Calculated properties

amorphous Si3N4 surface with 4.3 NH2 nm⁻² and 4.3 NH nm⁻², reaction Ge2H6 → Ge2H5* + H* (with the H going to the surface's N, opening one of the surface's Si-N bonds), 1.16 nm² cell; optB88-vdW//r²SCAN+rVV10 (remark: not checked against measurements; its edge-sharing tetrahedra may be unusually reactive; one patch of a glass that a learned potential made; the slab has a lower form); reaction energy (from the separated reactants to the adsorbed products): -0.22 eV